DFT results

crystal & space group & system & experimental value & theory & remark & result \\
\hline
orthorhombic In$_{2}$Ga$_{2}$AsSb$_{3}$ & Amm2, #38 & - & - & MACE-MPA-0 (machine-learned potential) & - & elastic-constant Debye temperature T$_{D}$ 209.8 K \\
sudburyite (PdSb) & - & (11-20) slab, 4.1 Å film & - & LDA & - & density of states within about 0.2 eV of the Fermi energy 0.575 states/eV per atom \\
(11-20) rhombohedral SnCSi$_{6}$ surface & R3m, #160 & 3.8 Å film & - & PBE & - & mean nearest-neighbour distance 2.135 Å; distance between the top and bottom atomic planes of the slab 2.779 Å; minimum distance between any two atoms 1.850 Å \\
monoclinic ordered MoS$_{1.5}$Se$_{0.5}$ & P2/m, #10 & atomically thin sheet, 2 layers & - & LDA & - & CBM depth below vacuum 4.6 eV \\
monoclinic ordered Mo$_{0.25}$W$_{0.75}$Te$_{2}$ & Pm, #6 & - & - & LDA+SOC & - & density of states within about 0.4 eV of the Fermi energy 0.309 states/eV per atom \\
(110) half-Heusler YAuSn surface & F-43m, #216 & 11.7 Å film & - & r2SCAN & - & mean nearest-neighbour distance 2.856 Å; distance between the top and bottom atomic planes of the slab 9.904 Å; minimum distance between any two atoms 2.773 Å \\
cubic Sc$_{2}$O$_{3}$ & Ia-3, #206 & neutral interstitial Sc, 40-atom cell & - & PBE & doubtful & M$_{tot}$ per cell 1 μB \\
orthorhombic ordered Ga$_{0.5}$Al$_{0.5}$N & Pmn2$_{1}$, #31 & - & - & PBEsol & - & ΔH$_{f}$ -1.1 eV/atom \\
(11-20) trigonal SrBiSbO$_{6}$ surface & P312, #149 & 10.9 Å film & - & HSE06@PBE & - & VBM depth below vacuum 8.4 eV \\
(110) GaP surface & - & 5.8 Å film & ionisation energy = 5.98 eV (single crystal, (110) face, 1x1 surface) & PBE+D4 & - & VBM depth below vacuum 5.3 eV \\
NaLiCO3 & C2/m & - & - & r2SCAN & doubtful: it includes the strain energy of another functional's geometry & ΔH$_{f}$ -1.9 eV/atom \\
Si3Ge3N8 & Pm & - & - & PBE & doubtful: it includes the strain energy of another functional's geometry & ΔH$_{f}$ -0.5 eV/atom \\